{"compound": "(201)-oriented MgAg6In surface", "space_group": "P4/mmm", "method": "BEEF-vdW, on RPBE's structures", "E_ads(H) from BEEF-vdW [eV]": 0.30, "E_ads(Cl) from BEEF-vdW [eV]": -1.29, "difference in adsorption energies ΔE_ads(H) − ΔE_ads(Cl) at the BEEF-vdW level [eV]": 1.59}
{"compound": "(10-10)-oriented Nb3Te4 surface", "space_group": "P6_3/m", "system": "slab: large", "method": "BEEF-vdW, on RPBE's structures", "E_ads(H) from BEEF-vdW [eV]": -0.86, "E_ads(N) from BEEF-vdW [eV]": -1.71, "difference in adsorption energies ΔE_ads(H) − ΔE_ads(N) at the BEEF-vdW level [eV]": 0.85}
{"compound": "(001)-oriented HfVS3 surface", "space_group": "C2/m", "system": "slab: large", "method": "BEEF-vdW, on RPBE's structures", "E_ads(H) from BEEF-vdW [eV]": 0.06, "E_ads(N) from BEEF-vdW [eV]": -0.06, "difference in adsorption energies ΔE_ads(H) − ΔE_ads(N) at the BEEF-vdW level [eV]": 0.12}
{"compound": "(11-20)-oriented Cu3ZnAl2 surface", "space_group": "P-3m1", "system": "slab: large", "method": "BEEF-vdW, on RPBE's structures", "E_ads(H) from BEEF-vdW [eV]": 0.30, "BEEF-vdW adsorption energy of CO [eV]": -0.23, "BEEF-vdW adsorption energy of H relative to that of CO [eV]": 0.54}
{"compound": "(001)-oriented La2PrInSbAs2 surface", "space_group": "P4/nmm", "system": "slab: large", "method": "BEEF-vdW, on RPBE's structures", "E_ads(H) from BEEF-vdW [eV]": 0.84, "BEEF-vdW adsorption energy of CO [eV]": -0.49, "BEEF-vdW adsorption energy of H relative to that of CO [eV]": 1.33}
{"compound": "(100)-oriented Co2OsGe4Te2 surface", "space_group": "P2_1/c", "system": "slab: large", "method": "BEEF-vdW, on RPBE's structures", "E_ads(H) from BEEF-vdW [eV]": 0.01, "difference in adsorption energies ΔE_ads(H) − ΔE_ads(S) at the BEEF-vdW level [eV]": 0.46}
{"compound": "(112)-oriented TiCuSi surface", "space_group": "I4/mmm", "system": "slab: large", "method": "BEEF-vdW, on RPBE's structures", "E_ads(H) from BEEF-vdW [eV]": -0.19}
{"compound": "(001)-oriented Sc10Zr5Ru10Ag9Si surface", "space_group": "I4", "system": "slab: large", "method": "BEEF-vdW, on RPBE's structures", "E_ads(H) from BEEF-vdW [eV]": -0.08, "BEEF-vdW adsorption energy of CO [eV]": -0.25, "BEEF-vdW adsorption energy of H relative to that of CO [eV]": 0.17}
{"compound": "(0001)-oriented Ti2PN surface", "space_group": "P6_3/mmc", "system": "slab: large", "method": "BEEF-vdW, on RPBE's structures", "E_ads(H) from BEEF-vdW [eV]": -0.94}
{"compound": "(101)-oriented NbSiP surface", "space_group": "Pnma", "method": "BEEF-vdW, on RPBE's structures", "E_ads(H) from BEEF-vdW [eV]": -0.63}
{"compound": "(0001)-oriented Ti2TaAu2C2 surface", "space_group": "R-3m", "system": "slab: large", "method": "BEEF-vdW, on RPBE's structures", "E_ads(H) from BEEF-vdW [eV]": 0.61, "BEEF-vdW adsorption energy of OH [eV]": 0.62, "BEEF-vdW adsorption energy of H relative to that of OH [eV]": -0.01}
{"compound": "(001)-oriented Ti3In2Pb surface", "space_group": "Pmma", "system": "slab: large", "method": "BEEF-vdW, on RPBE's structures", "E_ads(H) from BEEF-vdW [eV]": 0.05, "E_ads(N) from BEEF-vdW [eV]": -1.21, "difference in adsorption energies ΔE_ads(H) − ΔE_ads(N) at the BEEF-vdW level [eV]": 1.25}
{"compound": "(01-18)-oriented Th4CN3 surface", "space_group": "R-3m", "system": "slab: large", "method": "BEEF-vdW, on RPBE's structures", "E_ads(H) from BEEF-vdW [eV]": -0.48, "E_ads(N) from BEEF-vdW [eV]": -1.43, "difference in adsorption energies ΔE_ads(H) − ΔE_ads(N) at the BEEF-vdW level [eV]": 0.95}
{"compound": "TiAl2Si", "space_group": "I-4m2", "system": "(112) surface", "method": "BEEF-vdW, on RPBE's structures", "E_ads(H) from BEEF-vdW [eV]": -0.38, "E_ads(N) from BEEF-vdW [eV]": -1.29, "difference in adsorption energies ΔE_ads(H) − ΔE_ads(N) at the BEEF-vdW level [eV]": 0.90}
{"compound": "(10-1)-oriented ordered Hf2.5Zr0.5S4 surface", "space_group": "Pm", "method": "BEEF-vdW, on RPBE's structures", "E_ads(H) from BEEF-vdW [eV]": -1.29}
{"compound": "(112)-oriented Pd5GaAs surface", "space_group": "P4/mmm", "system": "slab: large", "method": "BEEF-vdW, on RPBE's structures", "E_ads(H) from BEEF-vdW [eV]": -0.37, "E_ads(O) from BEEF-vdW [eV]": 0.95, "difference in adsorption energies ΔE_ads(H) − ΔE_ads(O) at the BEEF-vdW level [eV]": -1.32}